Compound  Symmetry  Functional  Result
rhombohedral DyHI2  No. 160  r2SCAN+rVV10  shortest Dy–H distance 2.29 Å; shortest Dy–I distance 3.11 Å
tetragonal TiTa2  No. 136  r²SCAN  smallest tantalum–tantalum separation d_min 2.57 Å; smallest titanium–titanium separation d_min 2.73 Å
tetragonal BaN2  No. 139  r²SCAN  smallest nitrogen–nitrogen separation d_min 1.24 Å; shortest Ba–N distance 2.70 Å
rhombohedral BaZn2(PO4)2  No. 148  r²SCAN  shortest P–O distance 1.51 Å; shortest Zn–O distance 2.06 Å; shortest Ba–O distance 2.88 Å
monoclinic Pt5Sb2  No. 15  r²SCAN  shortest Pt–Sb distance 2.61 Å
Pt6Zn8Ga  R-3  r²SCAN  shortest Pt–Zn distance 2.51 Å; shortest Pt–Ga distance 2.55 Å
cubic RhPdZnGa  No. 216  r²SCAN  shortest Pd–Zn distance 2.61 Å; shortest Rh–Ga distance 2.61 Å; shortest Rh–Zn distance 2.61 Å
Co3Pt  Imm2  r²SCAN  smallest cobalt–cobalt separation d_min 2.51 Å; shortest Co–Pt distance 2.54 Å
Ti6IrGa5  Immm  r²SCAN  shortest Ti–Ga distance 2.73 Å; shortest Ti–Ir distance 2.74 Å; smallest gallium–gallium separation d_min 2.75 Å
monoclinic CaNi2Sn2  No. 12  r²SCAN  shortest Ni–Sn distance 2.52 Å; shortest Ca–Ni distance 2.99 Å
monoclinic MgPtCl6  No. 12  r2SCAN+rVV10  shortest Pt–Cl distance 2.32 Å; shortest Mg–Cl distance 2.45 Å
tetragonal CoMn3N4  No. 121  r²SCAN  shortest Co–N distance 1.90 Å; shortest Mn–N distance 1.92 Å
Kurrol's salt KPO3  -  r²SCAN  shortest P–O distance 1.48 Å; shortest K–O distance 2.69 Å
orthorhombic ordered Ba0.5Sr0.5Ag  No. 38  r²SCAN  smallest silver–silver separation d_min 2.92 Å; shortest Sr–Ag distance 3.34 Å; shortest Ba–Ag distance 3.45 Å
orthorhombic Sc5Pd4Ge6  No. 71  r²SCAN  smallest germanium–germanium separation d_min 2.45 Å; shortest Pd–Ge distance 2.49 Å; shortest Sc–Ge distance 2.74 Å
orthorhombic TlThCl5  No. 71  r2SCAN+rVV10  shortest Th–Cl distance 2.63 Å; shortest Tl–Cl distance 3.11 Å
Pd6CuAg  P4/mmm  r²SCAN  shortest Pd–Cu distance 2.70 Å; smallest palladium–palladium separation d_min 2.70 Å; shortest Pd–Ag distance 2.75 Å
Ru3Pt  P-6m2  r²SCAN  smallest ruthenium–ruthenium separation d_min 2.59 Å; smallest platinum–platinum separation d_min 2.72 Å
Y2Pt6Si  C2/m  r²SCAN  shortest Pt–Si distance 2.39 Å; shortest Y–Pt distance 2.94 Å
monoclinic Hf2Mo3Si4  No. 14  r²SCAN  shortest Mo–Si distance 2.46 Å; smallest silicon–silicon separation d_min 2.46 Å; shortest Hf–Si distance 2.70 Å
tetragonal BaCeO2Cl  No. 99  r2SCAN+U  shortest Ce–O distance 2.31 Å; shortest Ba–O distance 2.61 Å; shortest Ce–Cl distance 2.95 Å
orthorhombic Ag2AsSe2S  No. 36  r2SCAN+rVV10  shortest As–S distance 2.19 Å; shortest As–Se distance 2.38 Å; shortest Ag–Se distance 2.56 Å
orthorhombic BaCo2Ga2  No. 70  r²SCAN  shortest Co–Ga distance 2.37 Å; shortest Ba–Ga distance 3.39 Å
monoclinic Co2Te5  No. 15  r²SCAN  shortest Co–Te distance 2.55 Å